r2SCAN ΔSCF run on amorphous indium gallium zinc oxide with an atomic ratio of In:Ga:Zn = 1:3:6, O atom (neighbours Zn at 1.86 Å (which has 4 O), Zn at 1.90 Å (5 O), Zn at 1.92 Å (4 O)), defect-free, quenched sample 1 (remark: not checked against measurements; a learned potential made the glass) finished: core-level O 1s binding-energy shift (relative to its element's mean in the defect-free film) = -0.91 eV
HSE06 ΔSCF on r2SCAN geometries run on low-density a-InGaZnO4 model with ρ = 5.53 g·cm⁻³, O atom (neighbours Ga at 1.84 Å (which has 4 O), Ga at 1.88 Å (4 O), Zn at 1.99 Å (4 O); 2.56 Å from the defect) at an O vacancy holding one H (charge +1; as H on metal; the missing O was bonded to 1 In, 1 Ga and 1 Zn; nearest metals Zn at 1.9 Å, In at 2.1 Å, Ga at 2.7 Å, Zn at 3.4 Å and Zn at 3.4 Å) (remark: not checked against measurements; a learned potential made the glass; includes a lasting rearrangement of the glass; without the cell's charged background, about 0.2 eV higher per unit of positive charge) finished: core-level O 1s binding-energy shift (relative to its element's mean in the defect-free film) = 1.15 eV
PBEsol ΔSCF on r2SCAN+rVV10 geometries run on α-cristobalite SiO2(101) slab with single (Q3) silanols at a coverage of 4.9 nm⁻², O atom (in C9H23Al2O2; bonded to C and 2 Al; one of 2 alike) of the adsorbed product of the step O-SiMe3* + [AlMe2(OiPr)]2 → O-Al2Me3(OiPr)2* + SiMe4 (earlier: SiMe3(NMe2) binds at O-H and loses NMe2 as HNMe2), coverage 0.61 per nm² (remark: not checked against measurements; the product may have lower forms) finished: core-level O 1s binding-energy shift (relative to O bonded to C and 2 Al in gaseous [AlMe2(OiPr)]2) = 0.12 eV
PBEsol ΔSCF on HSE06+D3(BJ) geometries run on a-SiO2 on monolayer MoS2, O atom (bonded to 1 H at 0.96 Å and 1 Si at 1.61 Å with an angle of 118°; 1.1 Å into the amorphous SiO2 from the interface) in a stack (remark: atoms' shifts narrowly missed their lab check; one small model of the interface) finished: core-level O 1s binding-energy shift (relative to the mean line inside the amorphous SiO2) = -0.60 eV, initial-state part of the O 1s shift (relative to the mean line inside the amorphous SiO2) = -0.40 eV, final-state (screening) part of the O 1s shift (relative to the mean line inside the amorphous SiO2) = -0.20 eV
HSE06 ΔSCF on r2SCAN+rVV10 geometries run on hydroxylated alpha-phase Al2O3 (0001) with 15.3 × 10¹⁴ bridging OH groups per cm², O atom (in a molecule with no bond to the surface; bonded to H and C; donating an H bond to O) of intact adsorbed HCOOH, coverage 0.73 per nm² (remark: not checked against measurements) finished: core-level O 1s binding-energy shift (relative to O bonded to H and C in gaseous HCOOH) = -2.99 eV
HSE06 ΔSCF on r2SCAN geometries run on In-Zn-O in the amorphous phase (In:Zn at. ratio 1:1), O atom (neighbours Zn at 1.97 Å (which has 3 O), In at 2.08 Å (5 O), In at 2.11 Å (5 O), Zn at 2.30 Å (5 O); 2.43 Å from the defect) at an O vacancy holding one H (charge +1; as H on metal; the missing O was bonded to 1 In and 3 Zn; nearest metals Zn at 1.9 Å, Zn at 2.0 Å, Zn at 2.1 Å, Zn at 2.7 Å and In at 3.0 Å) (remark: not checked against measurements; a learned potential made the glass; includes a lasting rearrangement of the glass; without the cell's charged background, about 0.2 eV higher per unit of positive charge) finished: core-level O 1s binding-energy shift (relative to its element's mean in the defect-free film) = 0.35 eV
r2SCAN ΔSCF on HSE06 geometries run on Al2O3/GaN(0001) interface, O atom (bonded to 2 Al at 1.72 Å with an angle of 119°; 4.8 Å into the amorphous Al2O3 from the interface at the Ga face (0001) of GaN) in a stack (remark: atoms' shifts narrowly missed their lab check; one small model of the interface; the glass has partly ordered) finished: core-level O 1s binding-energy shift (relative to the mean line inside the amorphous Al2O3) = -0.86 eV
r2SCAN ΔSCF on r2SCAN+rVV10 geometries run on clean W(110) surface, O atom (bonded to C, and to W of the surface) of intact adsorbed CO, coverage 0.88 per nm² (remark: not checked against measurements) finished: core-level O 1s binding-energy shift (relative to O bonded to C in gaseous CO, after adding the adsorbate-free surface's work function) = -6.77 eV, initial-state part of the O 1s shift (relative to O bonded to C in gaseous CO, after adding the adsorbate-free surface's work function) = -1.05 eV, final-state (screening) part of the O 1s shift (relative to O bonded to C in gaseous CO, after adding the adsorbate-free surface's work function) = -5.72 eV